Simulation summary

compound; theory; remark; static dielectric constant
Se52Sb35S13 glass; r2SCAN; a learned potential made the glass; 26.6
B49N30Si14O7 glass (density 2.915 g/cm³); r2SCAN; a learned potential made the glass; 11.8
Te59Ge22Se19 glass; r2SCAN; a learned potential made the glass; 20.1
HfO2-SiO2-Ta2O5 glass (molar ratio 70.2:23.4:6.4); r2SCAN; a learned potential made the glass; 14.8
Te45Ge30Sb13As12 glass; r2SCAN; a learned potential made the glass; 30.1
ZrO2-Lu2O3 glass (molar ratio 78.8:21.2); r2SCAN; a learned potential made the glass; 21.3
Si0.62Sr0.38O1.48N0.09 glass; r2SCAN; a learned potential made the glass; 7.68
SnO2-In2O3-Al2O3-SiO2 glass (molar ratio 63.3:21.5:5.1:10.1); r2SCAN; a learned potential made the glass; 13.8
SiO2-B2O3-Al2O3-TiO2 glass (molar ratio 40.5:15.7:15:28.8); r2SCAN; a learned potential made the glass; 6.47
Al2O3-SiO2-Na2O glass (molar ratio 42.2:51.9:5.9); r2SCAN; a learned potential made the glass; 6.67
amorphous Ga30In26Zn25Sn19 oxide; r2SCAN; a learned potential made the glass; 14.1
SnO2-ZnO-MgO-Ga2O3 glass (molar ratio 33.5:32.4:25.9:8.1); r2SCAN; a learned potential made the glass; 14.1
amorphous Hf58La42 oxynitride with 10% N; r2SCAN; a learned potential made the glass; 21.8
Si0.78Al0.22O0.52N0.92 glass; r2SCAN; a learned potential made the glass; 7.81
Ge48Se38Sb9Si5 glass; r2SCAN; a learned potential made the glass; 21.1
As38Se36Ge26 glass; r2SCAN; a learned potential made the glass; 12.5
La2O3-Al2O3-Ga2O3 glass (37 mol% Al2O3 and 13 mol% Ga2O3, balance La2O3); r2SCAN; a learned potential made the glass; 16.6
B27C52Si21 glass (density 2.628 g/cm³); r2SCAN; a learned potential made the glass; 13.3
In2O3-SnO2-Ga2O3-ZnO glass (molar ratio 29.2:35:16.8:19); r2SCAN; a learned potential made the glass; 15.1
Ga2O3-HfO2-SnO2 glass (molar ratio 37.9:40:22.1); r2SCAN; a learned potential made the glass; 14.7
In2O3-HfO2 glass (molar ratio 75.4:24.6); r2SCAN; a learned potential made the glass; 17.5
Hf0.55Al0.45O1.23N0.37 glass; r2SCAN; a learned potential made the glass; 15.9
Si0.51Al0.31Zr0.18O0.96N0.59 glass; r2SCAN; a learned potential made the glass; 9.50
SiO2-B2O3-ZrO2 glass (molar ratio 71.8:17.6:10.6); r2SCAN; a learned potential made the glass; 4.23
HfO2-Al2O3-Sc2O3 glass (molar ratio 79.5:15.1:5.4); r2SCAN; a learned potential made the glass; 17.3
Ta2O5-Nb2O5-GeO2 glass (molar ratio 48.6:38.3:13.1); r2SCAN; a learned potential made the glass; 19.1
SiO2-La2O3-P2O5 glass (molar ratio 66.7:22.7:10.7); r2SCAN; a learned potential made the glass; 10.5
amorphous Zn69Ga26Sn5 oxide; r2SCAN; a learned potential made the glass; 12.2
amorphous Si59Zr19B16P6 oxide; r2SCAN; a learned potential made the glass; 5.52
Ta2O5-HfO2-Nb2O5 glass (molar ratio 55.5:31.9:12.6); r2SCAN; a learned potential made the glass; 17.7
amorphous Zr83Sc17 oxide; r2SCAN; a learned potential made the glass; 22.8
amorphous In78Mg22 oxide; r2SCAN; a learned potential made the glass; 14.7